{"compound": "NH2O⁻-mediated Ge–Si bond scission in the SiGe model cluster GeH(SiH3)(OH)-SiH3 in water", "system": "reactants plus 3 explicit H2O, etchant conc. 1 M, direct non-adduct route", "method": "ωB97M-V/SMD//B3LYP-D4", "remark": "this method missed its lab check; ωB97M-V's barriers for Ge and SiGe are far above those from measured etch rates", "contribution of the gas-phase electronic energy to Δ‡G at T = 25 °C [kJ mol⁻¹]": -19.6, "ΔΔG‡_solv (continuum model, 25 °C) [kJ mol⁻¹]": 55.9, "vibrational zero-point term in the activation Gibbs energy at T = 25 °C [kJ mol⁻¹]": -5.5, "thermal enthalpy contribution to the Gibbs free energy of activation at 25 °C [kJ mol⁻¹]": 1.5, "−TΔ‡S (25 °C) [kJ mol⁻¹]": 49.7}
{"compound": "orthorhombic Hf0.5Zr0.5O2(100) on amorphous SiO2", "system": "Hf atom (bonded to 1 H at 2.02 Å and 7 O at 2.07 to 2.29 Å; bonded to the added H; 3.7 Å into the orthorhombic Hf0.5Zr0.5O2 from the interface) at interstitial H (charge -1; 4.2 Å into the orthorhombic Hf0.5Zr0.5O2 from the interface) in a stack", "method": "DFT-HSE06", "remark": "one small model of the interface; the alloy is an ordered stand-in", "IAO partial charge on Hf in the ground state [e]": 1.47}
{"compound": "bare (111) face of Cu2O", "system": "C atom (in C4H10Ga; bonded to 3 H and C; one of 2 alike) of reacted GaEt3 (split into C4H10Ga (on O) and C2H5CuO (with CuO from the slab, with no bond to the surface)), adsorbed at an areal density of 0.81/nm²", "method": "r2SCAN+rVV10", "remark": "another termination may be more stable; the surface is metastable, as it has a lower form; includes a rearrangement of the slab; other products may be lower", "d_min(C–H) [Å]": 1.09, "max. C-H bond distance [Å]": 1.10, "bond length d(C-C) [Å]": 1.53, "vertical offset Δz from the highest non-H atom of the pre-adsorption surface [Å]": 1.9}
{"compound": "a-InGaZnO (In:Ga:Zn = 4:2:3)", "system": "O atom (neighbours In at 2.08 Å (which has 5 O), Zn at 2.17 Å (4 O), In at 2.17 Å (5 O), In at 2.23 Å (6 O); 2.51 Å from the defect) at an O vacancy (charge 0; the missing O was bonded to 1 In, 1 Ga and 2 Zn; nearest metals Ga at 1.5 Å, Zn at 1.7 Å, Zn at 2.1 Å, In at 2.4 Å and Zn at 3.4 Å), 1 eV smearing, energy calibration from the experimental ZnO peak position", "method": "LAK with a full core hole on r2SCAN geometries", "remark": "such values missed their lab check; a learned potential made the glass", "O K-edge absorption onset at a cross section of 0.25 Mb [eV]": 531.19, "center of gravity of the O K-edge absorption from 528 to 548 eV [eV]": 538.34, "O K-edge XANES peak energy (peak 1 of 4) [eV]": 533.1, "O K-edge absorption peak energy (2nd of 4 peaks) [eV]": 538.1, "position of the 3rd of 4 oxygen K-edge X-ray absorption peaks [eV]": 540.4, "energy of the 4th of 4 peaks in the oxygen K-edge X-ray absorption spectrum [eV]": 542.2}